First-principles data

At the PBEsol level, the band of the antisymmetric Si-O stretch of O bonded to two Si (mixed with the Si-O stretch of OH bonded to Si; the lower in wavenumber of 2 such; one mode per cell) at the reacting site after the step O-H* + O-SiMe2(NMe2)* → (O)2SiMe2* + HNMe2 (earlier: SiMe2(NMe2)2 binds at O-H and loses NMe2 as HNMe2) on a-SiO2 with 4.1 surface OH sites per nm² (slab model with a cell area of 1.5 nm²) (remark: not checked against measurements; one small patch, and a learned potential made the glass; the product may have lower forms; rough, from few k-points) shows an in-plane IR intensity per cell (x + y) of 430 km/mol.

At the PBEsol level, the band of the Si-Cl stretch of Cl bonded to Si (mixed with the motion of the slab's own bonds; one mode per cell) at the reacting site before the step Cl* + H* → HCl(g) (with both atoms from the first of two neighbouring top atoms that aren't dimerised (SiH-Cl and SiH-H); each site atom also has an outer H) on otherwise H-covered Si(001)-2×1 (2.4 nm² cell) (remark: not checked against measurements; rough, from few k-points) shows an in-plane IR intensity per cell (x + y) of 8.0 km/mol.